Computed values

Q: What does one-shot HSE06 on r²SCAN+rVV10 orbitals and geometries give for a free-standing (101) film of 5 cation layers cut from tetragonal (P42/nmc) HfO2 (indexed on a 3.6 × 3.6 × 5.2 Å cell, with 3 H2O taken up on each face per 45 Å² cell) (remark: not checked against measurements; it may have no barrier to the lower form; sensitive to the arrangement of H; only metastable)?
A: The IP − IP_bare (each from the bulk valence band edge and averaged over both faces) is -1.25 eV.

Q: What does one-shot HSE06 on r²SCAN+rVV10 orbitals and geometries give for a free-standing (-111) film of 5 cation layers cut from monoclinic (P21/c) ZrO2 (with 6 H2O taken up on each face per 44 Å² cell) (remark: not checked against measurements; some molecules are loosely bound and turn easily; sensitive to the arrangement of H)?
A: The IP − IP_bare (each from the bulk valence band edge and averaged over both faces) is -0.86 eV.

Task: estimate the one-shot HSE06 on r²SCAN+rVV10 orbitals and geometries result for a Pca2_1 Hf₀.₅Zr₀.₅O₂ (001) slab in vacuum (3 cation layers) (polar axis: c, ordering: alternate Hf and Zr planes, cell area: 26 Å², adsorbed per face: 2 H₂O/cell, positive-to-negative face transfer: 1 H⁺/cell) (remark: not checked against measurements; sensitive to the arrangement of H).
Answer: IP − IP_bare (each from the bulk valence band edge and averaged over both faces) -1.59 eV